{"compound": "Pd2CuSn", "space_group": "Fm-3m", "system": "at 4 GPa", "method": "DFT-PBEsol", "density of states within about 0.2 eV of the Fermi level [states/eV per atom]": 0.376, "mean Fermi velocity [10⁵ m/s]": 9.282}
{"compound": "YbAg2P2 (ytterbium silver phosphide)", "space_group": "P-3m1, no. 164", "system": "in the YbZn2P2 lattice", "method": "DFT-r2SCAN", "density of states within about 0.2 eV of the Fermi level [states/eV per atom]": 0.843, "shear modulus (Hill average) [GPa]": 40.41, "Young's modulus (Hill average) [GPa]": 107.6, "elastic constant C11 [GPa]": 161.1, "elastic constant C12 [GPa]": 84.31, "elastic constant C13 [GPa]": 81.54}
{"compound": "Mo2SnSe6", "space_group": "Cm", "method": "rev-vdW-DF2", "density of states within about 0.2 eV of the Fermi level [states/eV per atom]": 0.331}
{"compound": "PbWS2Se2", "space_group": "P-3m1", "method": "DFT-r2SCAN", "density of states within about 0.2 eV of the Fermi level [states/eV per atom]": 0.357}
{"compound": "Ti5WCu4 intermetallic", "space_group": "P4/mmm, no. 123", "system": "in the Ti5WRu4 lattice", "method": "DFT-PBEsol", "density of states within about 0.2 eV of the Fermi level [states/eV per atom]": 1.001, "spin polarisation near the Fermi level [%]": 3.82, "largest spin moment on one atom [μB]": 0.582}
{"compound": "U2OsC2 (uranium osmium carbide)", "space_group": "I4/mmm, no. 139", "system": "(001) in-plane biaxial strain of +3.6%", "method": "DFT-r2SCAN", "density of states within about 0.2 eV of the Fermi level [states/eV per atom]": 1.053, "largest spin moment on one atom [μB]": 0.930}
{"compound": "Zr4RuSi4 (zirconium ruthenium silicide)", "space_group": "C2/m, no. 12", "system": "sheared by +3.6% between the [010] and [001] axes", "method": "AM05", "density of states within about 0.2 eV of the Fermi level [states/eV per atom]": 0.480}
{"compound": "CaCuO2 (calcium copper oxide)", "space_group": "Cmmm, no. 65", "system": "(010) in-plane biaxial strain of +1.5%", "method": "r²SCAN+D3(BJ)", "density of states within about 0.2 eV of the Fermi level [states/eV per atom]": 0.271, "energy relative to the unstrained cell [meV/atom]": 4.662, "mean in-plane stress, positive in tension [GPa]": 4.245}